Calculated properties

[r²SCAN] Cu₉Pd₂Pt in No. 139, ordering with I4/mmm symmetry, 67% of pairs unlike: formation energy = -0.13 eV per atom
[DFT-LDA] CdO₃Zr in No. 167 (remark: doubtful: it includes the strain energy of another functional's geometry): formation energy = -2.80 eV per atom